Computed values

When H interstitial in amorphous Ga-Zn-O (Ga:Zn = 1:2) (156-atom cell, configuration 6, Fermi energy at the conduction band edge, ½H$_2$ reference) is calculated with HISS (remark: a learned potential made the glass; not checked against measurements; includes a lasting rearrangement of the glass), the formation energy at the most stable site (charge -1, as a hydroxyl beside two trapped electrons) is -0.04 eV. We ran transition-state theory on HSE06-D3(BJ)//r²SCAN+rVV10 with a CCSD(T) cluster correction on the reaction SiCl2(g) + Cl* → SiCl3* (insertion in a surface bond) at a surface Si atom on Cl-covered Si(111) (1.15 nm² cell) (remark: not checked against measurements) and found that its log10 of the rate constant of crossing the barrier in s⁻¹ (from the adsorbed state, 800 °C) is 5.6. When a (100) superlattice of rutile TiO2 and SiO2 (7 and 1 cation planes in turn, stress-free, space group P2/m, the ideal rutile cell's axes, single domain at 0 K and fixed strain) is calculated with PBEsol (remark: the same calculation in r2SCAN+rVV10 missed its lab check; undoped rutile TiO2 comes out much too soft), the permittivity between fields of ±1 MV/cm (normal to the layers) is 83.3, the polarization induced by 1 MV/cm (normal to the layers) is 7.29 μC/cm² and the energy density stored at 1 MV/cm (normal to the layers) is 3.61 J/cm³. We ran r²SCAN+rVV10 on an N atom (bonded to 2 Si and 3 Ti of the surface) of reacted NF3 (split into N (on Si and Ti), F (on Si) and 2 × F (on Ti)) on clean C54-TiSi$_2$(001) (surface coverage 0.64 nm⁻²) (remark: the thin slab distorts; the surface is metastable, as it has a lower form; other products may be lower) and found that its bond length N-Si (to the surface) is 1.74 Å, its shortest bond length N-Ti (to the surface) is 2.26 Å, its longest bond length N-Ti (to the surface) is 2.42 Å and its height above the adsorbate-free surface's top heavy atom is 0.1 Å.